Computed values

CaCu2S2 in P-3m1 by r2SCAN+rVV10 → density 4.55 g/cm³, energy above competing phases 16 meV/atom, cohesive energy 4.44 eV/atom